First-principles data

1. tellurium in 3-micron silicon with a doping level of 1.2E15/cm³: VASP (PBE, one k-point) depth of the last defect level below the CBM 0.382 eV, log₁₀ of the dark current density J_dark -16.7 A/cm²